| Compound | System | Method | Remark | Integrated s spin density within the atom's PAW sphere [electrons] | p component of the local spin magnetization in the PAW sphere [electrons] | n$_d$↑ − n$_d$↓ in the atom's PAW sphere [electrons] |
|---|---|---|---|---|---|---|
| amorphous InGaZnO4 (cooled at 270 K/ps) | In atom (neighbours O at 2.08, 2.11, 2.14, 2.15 and 2.17 Å; nearest metal Zn at 2.84 Å; 5.93 Å from the defect) at an O vacancy holding one H (charge 0; as H on metal; the missing O was bonded to 2 In and 1 Ga; nearest metals Ga at 1.7 Å, In at 2.3 Å, In at 3.3 Å, Ga at 3.5 Å and Zn at 3.7 Å) | HSE06 on r²SCAN geometries | a learned potential made the glass; this form is never the stable one in HSE06 | 0.002 | -0.001 | 0.000 |